Calculated properties

trigonal Ca$_{2}$YbO$_{3}$(10$\bar{1}$1) surface in P$\bar{3}$m1, #164 by DFT-r2SCAN -> E$_{surf}$ 0.9 J/m²